## a regular C-C bond with added S near the interface of SiO2 on the polar faces of 4H-SiC (model 4), 1.1 Å into the 4H-SiC from interface 1, the Si face, (0001), of 4H-SiC against SiO2
HISS results
remark: one site in one model; shallow levels aren't counted; the defect moves or rebonds away from this site
lowest-formation-energy charge state with the Fermi level at the valence band edge of 4H-SiC: 2 e
stable defect charge in the n-type limit (EF = E_CBM) of 4H-SiC: 0.00 e

## C interstitial near the Al2O3/4H-SiC(0001) interface, 3.1 Å into the amorphous Al2O3 from interface 1, the Si face, (0001), of 4H-SiC against Al2O3, bonded to 1 Al + 2 O at charge +2, bonded to 4 Al at charge -4
TASK results
remark: one site in one model; shallow levels aren't counted; includes a wider rearrangement of the stack; the defect moves or rebonds away from this site; its depth differs with its charge
lowest-formation-energy charge state with the Fermi level at the valence band edge of 4H-SiC: 2 e
stable defect charge in the n-type limit (EF = E_CBM) of 4H-SiC: -4 e